Calculated properties

- C1 Ge1 Si1 Sn1 [R3m]: r2SCAN+rVV10 ΔHf 0.45 eV/atom
- ordered Cd₀.₆₂₅Mg₀.₃₇₅Te [Cm]: DFT-PBE ΔHf -0.61 eV/atom
- La1 O6 Ru1 Sr2 [R-3]: RPBE (remark: not the ground state) ΔHf -2.41 eV/atom
- rock-salt VC [Fm-3m]: DFT-PBE ΔHf -0.50 eV/atom; vs measured: formation enthalpy -100.9 kJ/mol (298 K)
- Hf1 Mo4 Nb1 Ta2 [P4/mmm]: DFT-r2SCAN ΔHf -0.12 eV/atom
- ordered ZrSi₁.₅Ge₀.₅C₂ [P3m1]: SevenNet-l3i5 (machine-learned potential) (remark: doubtful: it includes the strain energy of another functional's geometry) ΔHf -0.04 eV/atom
- Co3 Fe5 Pd2 [P4/mmm]: WC (remark: doubtful: it includes the strain energy of another functional's geometry) ΔHf -0.01 eV/atom
- Hg3 S2 Te1 [C2], ordering with P1 symmetry, 13% of pairs unlike: PBE+D3(BJ) (remark: doubtful) ΔHf -0.15 eV/atom
- In4PAs3 [Cm]: DFT-PBE ΔHf -0.23 eV/atom
- ordered In₀.₁₂₅Ga₀.₈₇₅Sb [P3m1]: DFT (LDA) ΔHf -0.10 eV/atom
- Be1 Pb1 S2 [P-6m2]: rVV10 ΔHf -0.58 eV/atom
- NaGaSSe [R3m]: optB88-vdW ΔHf -0.26 eV/atom
- C1 Si1 V2 [R-3m]: DFT-PBEsol ΔHf -0.49 eV/atom
- Hf2S3Te [P3m1]: SevenNet-0 (machine-learned potential) (remark: doubtful: it includes the strain energy of another functional's geometry) ΔHf -1.38 eV/atom
- In2 N1 Sb1 [P3m1]: SCAN (remark: doubtful: it includes the strain energy of another functional's geometry) ΔHf 0.26 eV/atom
- TaNb3O8 [P2/m]: SCAN (remark: doubtful: it includes the strain energy of another functional's geometry) ΔHf -2.82 eV/atom
- ordered W₀.₇₅Mo₀.₂₅O₃ [Pmmm]: DFT-PBEsol (remark: doubtful: it includes the strain energy of another functional's geometry) ΔHf -2.11 eV/atom
- Ga1 N3 Y2 [P3m1]: WC (remark: doubtful: it includes the strain energy of another functional's geometry) ΔHf -1.28 eV/atom
- Nb1 O5 Ta1 [Pmmm]: DFT-PBE (remark: doubtful: it includes the strain energy of another functional's geometry) ΔHf -2.73 eV/atom
- Fe3 O6 Sb1 [R3]: DFT-PBEsol (remark: doubtful) ΔHf -1.27 eV/atom
- Mo1 N2 Nb1 [P-3m1]: DFT-PBE (remark: doubtful: it includes the strain energy of another functional's geometry) ΔHf -0.71 eV/atom
- E-phase TiNiSi: WC ΔHf -0.91 eV/atom
- Cu3 Ge1 Se4, two-dimensional crystal: SevenNet-0 (machine-learned potential) ΔHf 0.06 eV/atom
- Au3 In1 O2 [Pmma]: DFT-r2SCAN ΔHf -0.13 eV/atom